{"formula": "WMoO3", "sg": "R3c, #161", "xc": "MS2", "remark": "doubtful: it includes the strain energy of another functional's geometry", "energy of mixing from Mo2O3 and W2O3 in the R-3c structure [meV/atom]": -11.24}